Computed values

| compound | symmetry | system | theory | remark | formation energy [eV] | observed |
|---|---|---|---|---|---|---|
| Ge<sub>5</sub>SiN<sub>8</sub> | F-43m | neutral vacant Ge site (4-fold site), 28-atom cell, from the pure elements | revPBE+D3(BJ) | doubtful: it includes the strain energy of another functional's geometry | 8.9 | - |
| diamond-cubic Ge | - | neutral monovacancy, 32-atom cell, from the pure elements | RPBE | doubtful: it includes the strain energy of another functional's geometry | 2.4 | Ge (Fd-3m): vacancy formation energy 192.9 kJ/mol |